Calculated properties

Crystal; Space group; System; Theory; Remark; Result
pristine Mo(110) against AlN(0001) whose top-layer Al atoms carry NH2 (75%) or NH3 (25%); -; "initial uptake of MoCl5 after the inhibitor aniline (100 Pa; a full layer wherever it stays), precursor partial pressure 10 Pa"; transition-state theory on r2SCAN+rVV10 (no better than guessing on published processes); "this method missed its lab check on sticking probabilities; first steps on ideal surfaces, not a film's selectivity; the limits are for a further step that takes 1 s or no time; this approach missed its lab check on selectivity; uptake on AlN may be too low"; "lower limit of the common logarithm of the Mo(110)-to-AlN uptake-rate ratio at 400 °C 1.8; lower limit of the common logarithm of the Mo(110)-to-AlN uptake-rate ratio at 550 °C 1.5; upper limit of log10 of the uptake rate on Mo(110) over that on AlN at 400 °C 3.6; upper limit of log10 of the uptake rate on Mo(110) over that on AlN at 550 °C 3.8"
wurtzite aluminum nitride; -; point defect Mg_i, in the lowest-lying minimum on its diffusion path; DFT (r2SCAN); "a rival form or path lies close; not checked against measurements"; "minimum principal component of the elastic dipole tensor, charge state +2, Fermi level at the valence band maximum (positive for expansion) 8.1 eV; elastic dipole tensor, middle principal component, q = +2, E_F at VBM, positive if the defect expands the lattice 8.1 eV; P_1 in the +2 charge state for E_F = E_v (elastic dipole principal values ordered P_1 ≥ P_2 ≥ P_3, positive for dilatation of the crystal) 20.6 eV"
diamond-cubic Ge; Fd-3m; C on Ge's site next to a vacancy of Ge, net spin 1 μB at charge -1 and 2 μB at charge -2; hybrid DFT (HSE06); "the spin is unsure; depends on the cell's size; such barriers missed their lab check, and real ones can be far lower"; "classical electron capture barrier at charge -1 from the configuration coordinate diagram 0.14 eV; Marcus electron-capture barrier, q = -1 0.23 eV"
solid-state Al(C7H13N)Cl2H whose C7H13N unit is written C1CN2CCC1CC2 in SMILES; -; molecular crystal, space group P21/c, hypothetical packing copied from the Ga analogue; r2SCAN+rVV10//rev-vdW-DF2; the same calculation in rev-vdW-DF2 missed its lab check on differences between like compounds; "sublimation energy excluding zero-point and thermal contributions 110.9 kJ mol⁻¹; subl. enthalpy (298 K) 106.4 kJ mol⁻¹"
B at the Σ7 (321)[-111] symmetric tilt grain boundary in bcc W; -; A = 0.94 nm² per solute; DFT (PBEsol); only its sign in r2SCAN was checked against measurements; Rice-Wang change in cleavage work per impurity atom (negative when embrittling), impurity at its minimum-energy site on either cleaved surface 0.84 eV
amorphous InGaZnO4 of low density (4.75 g/cm³); -; "In atom (with a share of the trapped electrons; neighbours O at 2.11, 2.21, 2.24 and 2.25 Å; nearest metal Zn at 2.58 Å; 1.52 Å from the defect) at an O vacancy (charge 0; the missing O was bonded to 1 In, 1 Ga and 1 Zn; nearest metals In at 1.5 Å, Zn at 1.7 Å, Ga at 2.7 Å, Zn at 2.9 Å and Zn at 3.5 Å)"; DFT (r2SCAN); "not checked against measurements; a learned potential made the glass; includes a lasting rearrangement of the glass; with the core hole its sign may differ"; "initial-state contribution to the In 1s binding energy shift from the average over In atoms in the defect-free film -0.46 eV; initial-state In 1s core-level shift (CLS) from the same atom's binding energy in the pristine structure -0.36 eV"
bare Ru(0001); -; "H2O adsorbed on a full inhibitor layer of hexamethyldisilazane (bound by SiMe3(NHSiMe3) → Si2C6H18N* + ½ H2; 1.9 per nm²), 1.57 nm² cell"; r2SCAN+rVV10; -; "adsorption-induced change in cell dipole moment, positive with the positive end outward 0.22 e Å; ΔΦ_ads -0.24 eV; zero-point energy correction to the adsorption energy 0.11 eV; harmonic-limit adsorption entropy at 250 °C, 1 bar -159 J/(mol K)"
gas-phase reaction TeMe(NCO) → TeMe + NCO; -; -; PBE0-D3(BJ); "not checked against measurements; spin-orbit coupling is treated only roughly"; "BDE at 298 K 251.2 kJ mol⁻¹; entropy of reaction, ΔS_rxn (T = 298 K, P = 1 bar) 143 J/(mol K)"